DFT results

Within PBEsol+DMFT, the (100) facet of NiAgO$_2$ (C2/m, No. 12) (10.4 Å thick layer) is found to have a max. long-lived d moment (PM state) of 1.159 μ_B and a maximum instantaneous local moment of a d shell of 1.464 μ_B.

Within PBEsol+DMFT, GaNi$_2$Pt (I-4m2, No. 119) is found to have a max. long-lived d moment (PM state) of 0.300 μ_B, a maximum instantaneous local moment of a d shell of 1.027 μ_B and a quasiparticle mass renormalisation of 1.797.

Within PBEsol+DMFT, PdNiCs$_2$C$_4$N$_4$Br$_2$ (I4/mmm, No. 139) is found to have a max. long-lived d moment (PM state) of 1.782 μ_B and a maximum instantaneous local moment of a d shell of 1.858 μ_B.

A rhodium substitutional on cobalt (next to 12 Co) in AlCo$_7$ (Fm-3m, No. 225) (on 1 of 28 sublattice sites) was studied in PBEsol+DMFT, where its max. long-lived d moment (PM state) equals 0.705 μ_B and its maximum instantaneous local moment of a d shell equals 1.617 μ_B.

A 2D form of Nb$_2$NiS$_4$Se$_2$ (C2/m, No. 12) (1L) was studied in PBEsol+DMFT, where its max. long-lived d moment (PM state) equals 0.068 μ_B, its maximum instantaneous local moment of a d shell equals 1.656 μ_B and its quasiparticle mass renormalisation equals 1.096.

The (001) facet of HfNiAs$_2$ (Pnma, No. 62) (6.5 Å thick layer) was studied in PBEsol+DMFT, where its max. long-lived d moment (PM state) equals 0.105 μ_B, its maximum instantaneous local moment of a d shell equals 1.016 μ_B and its quasiparticle mass renormalisation equals 1.171.

A neutral vacant oxygen site (next to 4 Mg and 2 V) in VMg$_3$O$_4$ (P2/c, No. 13) (32-atom host supercell) was studied in PBEsol+DMFT, where its max. long-lived d moment (PM state) equals 2.945 μ_B and its maximum instantaneous local moment of a d shell equals 3.051 μ_B.

Within PBEsol+DMFT, HfZrNb2Sn2 (I4mm) is found to have a max. long-lived d moment (PM state) of 0.116 μ_B, a maximum instantaneous local moment of a d shell of 1.725 μ_B and a quasiparticle mass renormalisation of 1.062.